Simulation summary

PBE run on LaNb6S8 in R-3 finished: formation energy = -1.13 eV/atom